DFT results

Q: What does PET-OMat-S (machine-learned potential) give for Al4PAs2Sb (space group I-42m, #121)?
A: The K0 is 65 GPa.

Task: estimate the rVV10 result for Mo4Se5Te3 (space group P3m1, #156).
Answer: K0 46 GPa